According to r2SCAN meta-GGA, MnZn4Se4S in Imm2, #44 has a maximum phonon frequency of 315 cm-1, a highest longitudinal-optic mode frequency at the Brillouin zone centre of 313 cm-1, an average phonon frequency ⟨ω⟩ of 164 cm-1, an equivalent Debye temperature for the first phonon frequency moment of 314 K, a width of the largest phonon bandgap of 38 cm-1 and a zero-point vibrational energy of 30.5 meV atom⁻¹.
At the r2SCAN meta-GGA level, V3CrSe6 in P-1, #2 (remark: may be too low, without LO-TO splitting) shows a maximum phonon frequency of 281 cm-1.